Computed values

LiGa2BrCl6 [Cc, No. 9]; r²SCAN+rVV10; bulk modulus B_0 8 GPa